Calculations on the reaction Mo(CH2CHCH2)Cp(CO)2* + O* → Mo(cyclo[CCHCHCHCH])(CH2CHCH2)(CO)2* + OH* on Mo(111) with RPBE//rev-vdW-DF2 (remark: this method puts whole depositions too far uphill) yield a reaction energy at infinite separation of the adsorbed species of 0.17 eV. Calculations on a C atom (bonded to 3 Si at 1.80 to 1.85 Å; 1.6 Å from the defect's centre; 0.9 Å into the 4H-SiC from the interface at the C face (000-1) of 4H-SiC) at interstitial H (charge -1; 0.5 Å into the amorphous SiO2 from the interface at the C face (000-1) of 4H-SiC) in a stack of nitrided SiO2 on the polar faces of 4H-SiC with HSE06 ΔSCF (remark: atoms' shifts narrowly missed their lab check; one small model of the interface; its carriers may lie in a trap of the stack's own; the H stays a proton, with its electrons on the stack's own atoms) yield a C 1s binding energy shift with respect to the average in the interior of defect-free 4H-SiC of -1.49 eV. With r2SCAN+rVV10, we obtain for lanthanum and fluorine co-doped monoclinic ZrO2 (P21/c) with cation-site and anion-site dopant fractions of 6.25% and 3.12% respectively (stress-free, one quasi-random Zr30La2O62F2 cell) (remark: not checked against measurements) an energy referenced to the polar Pca21 structure of -15.0 meV per formula unit. Calculations on a Zn atom (bonded to 4 O; 3.41 Å from the defect) at an O vacancy holding one H (charge -1; as H on metal; the missing O was bonded to 2 Ga and 2 Zn; nearest metals Ga at 1.6 Å, Ga at 2.1 Å, Zn at 2.4 Å, Zn at 3.3 Å and Zn at 3.4 Å) in amorphous gallium-zinc oxide (2:1 Ga:Zn) with r2SCAN meta-GGA (remark: not checked against measurements; a learned potential made the glass; metals trap two of the electrons; includes a lasting rearrangement of the glass; without the cell's charged background, about 0.2 eV higher per unit of positive charge; with the core hole its sign may differ) yield a Zn 1s binding energy shift in the initial-state approximation, relative to the Zn mean in the pristine film of -0.10 eV and an initial-state contribution to the Zn 1s binding energy shift, referenced to the same atom with no defect present of -0.13 eV. Calculations on the etch step (*O)3Si(CH3) + HF(g) + NH3(g) → (*O)3SiF + CH4(g) + NH3(g) (HF replacing CH3, with NH3 as the proton's relay) on α-cristobalite SiO2(101) with 4.9 × 10¹⁴ Si-CH3 cm⁻² (1.63 nm² cell) with rev-vdW-DF2//r2SCAN+rVV10 (remark: not checked against measurements) yield an energy change on co-adsorbing the two unreacted molecules (negative means bound) of -0.94 eV, a ΔE (separated reactants → separated products) of -1.51 eV, a relative energy of the adsorbed product state (separated reactants = 0) of -1.88 eV and an energy cost of releasing both volatile products from the surface into the gas phase of 0.37 eV. Calculations on the intermediate in the aqueous cleavage of the Si-O bond of Si(OSiH3)2(O⁻)-OSiH3 (a cluster model of SiO2 in an alkali) by water (3 further explicit waters, in pure water, associative path; at this point: adduct) with ωB97M-V/SMD//B3LYP-D4 yield a Si–O(leaving group) Wiberg bond index of 0.52, an IAO partial charge of the central Si of 1.84 e and a leaving-oxygen IAO charge of -1.02 e. With HSE06-D3(BJ)//r2SCAN+rVV10, we obtain for the reaction Ca* + TMEDA(g) → Ca(TMEDA)* (TMEDA = tetramethylethylenediamine) at a top Ca atom (originally bonded to 7 F) on CaF2 (111) (1.52 nm² cell) (remark: not checked against measurements) a ΔE_rxn for the ligand-uptake step of -1.07 eV. With RPBE//rev-vdW-DF2, we obtain for the reaction Ru(Me-amd)2(CO)2* → Ru(Me-amd)(CO)2* + Me-amd* on Ru(10-15) precovered with 10.6 B per nm² (1.69 nm² cell, Me-amd: N,N'-dimethylacetamidinate) (remark: the surface itself rearranges; the search may have missed a lower arrangement of the layer; only an estimate, as no saddle converged) a transition-state energy referenced to the vapor-phase reactant of -0.70 eV. Calculations on a C atom (in C5HF6O2; bonded to O and 2 C; one of 2 alike) of reacted hexafluoroacetylacetone (enol) (split into C5HF6O2 (on In) and H (on O)) on bixbyite (Ia-3) In2O3 with a hydroxylated (111) face carrying bridging OH at an areal density of 3.4 nm⁻² (coverage 0.56 per nm²) with r2SCAN ΔSCF on r2SCAN+rVV10 geometries (remark: not checked against measurements; other products may be lower) yield an initial-state part of the C 1s shift (relative to C bonded to O and 2 C in gaseous Hhfac, a mean over 2 such atoms) of -0.85 eV. Calculations on the transition state of the gas-phase abstraction Rh(EtCp)(CO)2 + O → Rh(cyclo[C(CH2CH2)CHCHCHCH])(CO)2 + OH (triplet path) with ωB97X-D3(BJ) yield a distance between the C and H atoms of the bond being broken of 1.33 Å, a C–H Mayer BO (bond being broken) of 0.52, an incipient O–H bond distance of 1.16 Å and a Mayer bond index for the forming O-H bond of 0.54. With RPBE//r2SCAN+rVV10, we obtain for the ligand transfer F* + HCl → Cl* + HF, which hands Cl to a top In atom (originally bonded to 6 F) on InF3 (01-12) (1.17 nm² cell) (remark: not checked against measurements) an energy of the most stable bound state found, relative to the separated reactants of -0.91 eV and an E(separated products) − E(most strongly bound state found) of 0.70 eV. Calculations on the decomposition of MoOI3* into MoI3* and O* over the Mo/Si-terminated (110) facet of MoSi2 in its tetragonal phase with RPBE//rev-vdW-DF2 (remark: the barrier may be far too high, as the top wasn't joined to the reactant; no saddle, as the path falls straight to the products) yield a maximum energy along the proposed reaction path, relative to the adsorbed reactant of 0.78 eV. With r2SCAN+rVV10, we obtain for the etch step PF3(g) → F (on 1 Al) + PF2 (on 1 Al and 1 O), with the surface's Al-O parted (PF3 breaking its P-F bond) on bare (0001) surface of α-Al2O3 (1.37 nm² cell) a highest occupied level of the slab relative to the vacuum level before reaction of -6.70 eV, an energy of the lowest unoccupied state of the initial slab, referenced to vacuum of -1.34 eV and a Δμz per cell (TS − initial surface, z pointing out of the surface) of -0.01 e Å. With HSE06-D3(BJ)//r2SCAN+rVV10, we obtain for the etch step (*Ge)2GeH2 → the surface without it + GeH2(g) (GeH2 leaving; once the site has reacted with 1 H2) on (2×1) Ge(100) with one hydrogen atom chemisorbed on each atom of the surface dimers (1.28 nm² cell) (remark: its k-points omit Γ, so the gap may be too wide) a theoretical electronic band gap of the thin slab prior to the step, with surface states included of 1.85 eV, a highest occupied level of the slab relative to the vacuum level before reaction of -5.12 eV, an energy of the lowest unoccupied state of the initial slab, referenced to vacuum of -3.27 eV, a theoretical HOMO–LUMO gap of the thin slab after the step (including surface states, any gaseous product removed) of 0.73 eV, a vacuum-aligned highest occupied level of the product slab, free of gaseous products of -5.23 eV and a lowest unoccupied eigenvalue of the reacted slab, referenced to the vacuum level, with no gas-phase products present of -4.50 eV. With G0W0@ωB97X-D3(BJ)//ωB97X-D3(BJ), we obtain for gaseous HfF3(NH3) (name: amminetrifluorohafnium) (remark: not checked against measurements) an EB of occupied level 7 (numbered from the HOMO, degenerate levels grouped) of 18.7 eV, an EB of occupied level 8 (numbered from the HOMO, degenerate levels grouped) of 29.8 eV, an EB of occupied level 9 (numbered from the HOMO, degenerate levels grouped) of 34.4 eV and an EB of occupied level 10 (numbered from the HOMO, degenerate levels grouped) of 35.1 eV. With HSE06-D3(BJ)//r2SCAN+rVV10, we obtain for the etch step SOCl2(g) → Cl (on 2 Zn) + SOCl (on 1 O and 1 Zn), with the surface's Zn-O formed, and Zn-O parted (SOCl2 breaking its S-Cl bond) on pristine wurtzite ZnO(10-10) (1.34 nm² cell) (remark: a lower product lies off this path) a theoretical band gap of the thin slab with adsorbed products, including surface states of 2.57 eV. With DD-PBE0 on HSE06 geometries, we obtain for the Ga_Zr–C_O center in monoclinic ZrO2 (charge 0, spin 1/2, on the O site with 3 Zr at a mean 2.09 Å, about C1 symmetry, nucleus: Zr with 7 O at 2.05 to 2.30 Å and 1 C at 2.76 Å, 2.76 Å from the atom with the most spin) (remark: this charge is never the stable one; the isotropic part is numerically unsure by about 3 MHz; the isotropic part lacks core polarization) an a_iso(⁹¹Zr) of 12.0 MHz. With RPBE on rescaled r2SCAN geometries, we obtain for an unsupported 0.67-nm-thick nanosheet with (100) faces, made of NbP (space group No. 109) (4 atomic layers, with 2.6 N atoms/nm² adsorbed in an ordered layer on the top face, 300 K, current along [001]) (remark: not checked against measurements; functionals differ widely on its moments) a ballistic conductance per unit width G/W of 2.29 G₀/nm, a conductance per unit cross-section in the ballistic limit of 0.264 ×10¹⁵ S/m², a (G_bal/A)/(G_bal/A)_bulk of 10.0, a σ/σ_bulk in the constant relaxation time approximation with τ = τ_bulk of 5.97 and a ballistic conductance normalised by that of the bare film for the same transport direction of 0.964. With r2SCAN meta-GGA, we obtain for N on O's site next to Sc on Mg's site in MgO (space group Fm-3m) (charge 0, C4v symmetry, atom: the defect's N, with 1 Sc and 5 Mg as neighbours) a largest wavenumber from the one-atom partial Hessian (rest of the lattice frozen) of 678 cm-1, a second-highest vibrational wavenumber from the single-atom partial Hessian (all other atoms frozen) of 570 cm-1 and an Einstein wavenumber along the softest principal axis (all other atoms fixed) of 569 cm-1. Calculations on the recoil ejection of H from the surface of Si(111), with one H on each top Si atom, then modified (added H: 5.2 per nm²) (kick along the outward normal to the H atom, which has 1 H-Si bond to the surface and is outermost, 1.15 nm² cell at 0 K) with r2SCAN meta-GGA (remark: Bader's method divides the host's own bonds unreliably) yield a mean Bader charge on the bonded Si neighbors before the kick of 1.90 e. Calculations on a W atom (bonded to 6 C) of intact adsorbed W(CO)6 on clean (100) facet of the cubic polymorph of TaN (distorted structure) (coverage 0.65 per nm²) with r2SCAN ΔSCF on r2SCAN+rVV10 geometries (remark: its lab check passed, but had no case like this; the thin slab distorts; the surface is metastable, as it has a lower form; a lower magnetic state wasn't used; the slab is probably too thin, so it may be 0.4 eV off; its calibration, in a metal, may not carry over; less sure for a transition metal in a compound) yield an EB(W 4f7/2) (EF = 0, calibrated to one experimental line) of 31.51 eV. Calculations on the reaction cyclo[CH(SiI)CHCHCHCH]* → (Cp)* + SiI* on Si-terminated Mo5Si3(110) with harmonic transition-state theory on r2SCAN+rVV10//rev-vdW-DF2 (remark: the same calculation in rev-vdW-DF2 missed its lab check on barriers; a bond is so stretched that an adsorbate may be little more than its pieces; the barrier may be far too high, as the path may not begin at the reactant's lowest pose) yield a log10(kf/s⁻¹) at 200 °C of 3.2, a log10(kf/s⁻¹) at 300 °C of 5.1 and a log10(kf/s⁻¹) at 400 °C of 6.5. With ωB97M(2) with measured sublimation enthalpies, we obtain for the reaction WCl6(g) + 3/2 Si2H6(g) → W(s) + 3 SiCl2(g) + 9/2 H2(g) (remark: the same calculation in ωB97M-V missed its lab check) an enthalpy of reaction at 298 K of -0.14 eV. With rev-vdW-DF2 on r2SCAN+rVV10 geometries, we obtain for the reaction La-O + NH3 → La-NH2 + H-O of one molecule with one La-O bond in amorphous La2O3 (at one 2.34 Å bond picked as typical, with the attacked La bonded to 7 O, and the leaving O to 4 La at angles of 96°, 102° and 102° to the bond) (remark: barely checked against measurements; a learned potential made the glass; other bonds change too; probably about 0.2 eV too low, to judge by coupled cluster on molecules; the search is unsure in glasses with a metal; the attacked bond doesn't fully break; a higher saddle may lie on the way) an energy of the activated complex relative to the free gas and the bare glass of 1.36 eV.